Task: estimate the HSE06 hybrid DFT result for silicon on the hafnium site paired with lanthanum on the hafnium site in m-hafnium oxide (charge 0, spin 1/2, about C1 symmetry, nucleus: Hf with 7 O at 2.01 to 2.33 Å, 2.11 Å from the atom with the most spin) (remark: a lower, rearranged state exists; the isotropic part lacks core polarization).
Answer: ¹⁷⁷Hf principal hyperfine coupling constant (smallest in magnitude) -10.5 MHz, ¹⁷⁷Hf principal hyperfine coupling constant (middle by magnitude) -11.8 MHz and ¹⁷⁷Hf A-tensor eigenvalue of largest magnitude -12.6 MHz